Formula; Space group; System; Method; Result
TlYbSSe; R3m, no. 160; -; revPBE; "DOS within ~0.2 eV of EF 1.791 states/eV per atom; average Fermi velocity 1.053 10⁵ m/s"
AuRbTe2; P63/mmc, no. 194; with the lattice vectors of RbYTe2; r2SCAN meta-GGA; DOS within ~0.2 eV of EF 1.213 states/eV per atom
NiSi (nickel monosilicide); F-43m, no. 216; at 12 GPa; MS2; "DOS within ~0.2 eV of EF 0.436 states/eV per atom; average Fermi velocity 9.119 10⁵ m/s"
Ga2Ni3Ti3B; Amm2, no. 38; under biaxial strain of -1% in the (001) plane; DFT (PBEsol); "DOS within ~0.2 eV of EF 0.716 states/eV per atom; strain energy 1.588 meV/atom; half-trace of the in-plane stress tensor (compression negative) -2.076 GPa"
Pt2Ni; Fm-3m, no. 225; -; DFT (PBE); "DOS within ~0.2 eV of EF 1.325 states/eV per atom; average Fermi velocity 2.214 10⁵ m/s; DOS spin polarization near EF -42.73 %; maximum site-projected spin moment 0.850 Bohr magnetons"
K2TiWO6; P4/mmm; -; DFT (PBEsol); DOS within ~0.2 eV of EF 0.084 states/eV per atom
TiLaO2S; P4/mmm, no. 123; at 4 GPa; AM05; DOS within ~0.2 eV of EF 0.361 states/eV per atom
NbW2TiC4; Pmm2, no. 25; at 10 GPa; LAK; DOS within ~0.2 eV of EF 0.507 states/eV per atom
MoNbTaP3; P3m1, no. 156; -; DFT (PBEsol); DOS within ~0.2 eV of EF 0.378 states/eV per atom
CoCrSr2O6; P4/mmm, no. 123; -; WC; "DOS within ~0.2 eV of EF 0.655 states/eV per atom; DOS spin polarization near EF 31.35 %; maximum site-projected spin moment 1.789 Bohr magnetons"
NbHf4N5; I4/mmm, no. 139; -; DFT (PBEsol); DOS within ~0.2 eV of EF 0.328 states/eV per atom
MoHf2NbC4; Cmm2, no. 35; -; rSCAN; DOS within ~0.2 eV of EF 0.671 states/eV per atom